First-principles data

Task: estimate the PBEsol on rescaled r2SCAN geometries result for the bound P–vacancy pair, with the vacancy on the Ti site, in titanium trialuminide [I4/mmm] (P next to 3 Ti and 9 Al, one Al atom moved from its own site to a site of Ti) (remark: not checked against measurements).
Answer: binding energy of interstitial P to the vacancy (positive if they attract, without zero-point energy) 2.43 eV and binding energy of interstitial P to the vacancy (positive if they attract, with zero-point energy from r2SCAN) 2.44 eV